DFT (r2SCAN) run on La6Ge2RuS14 (space group P3) finished: frequency of the strongest IR mode = 258 cm⁻¹, intensity of the strongest IR band = 1436 km/mol, total infrared absorption intensity = 9243 km/mol, maximum polar-mode LO frequency ω_LO = 435 cm⁻¹
r2SCAN+rVV10 and r2SCAN run on barium lanthanum yttrium sulfide Ba3LaYS6 (space group R-3c) finished: frequency of the strongest IR mode = 168 cm⁻¹, intensity of the strongest IR band = 1777 km/mol, total infrared absorption intensity = 4921 km/mol, maximum polar-mode LO frequency ω_LO = 316 cm⁻¹